Calculated properties

| crystal | space group | method | remark | mixing energy relative to PbSi4C5 and PbGe4C5 in the R3m structure [meV atom⁻¹] |
|---|---|---|---|---|
| PbSi2Ge2C5 | R3m | r²SCAN+rVV10 | doubtful: it includes the strain energy of another functional's geometry | 17.65 |